First-principles data

CaIrGaSn (Cmc21, no. 36) | PBEsol | formation energy from the elements -0.61 eV/atom
AlGaSnBi2 (P4/nmm, no. 129) | AM05 | formation energy from the elements 0.14 eV/atom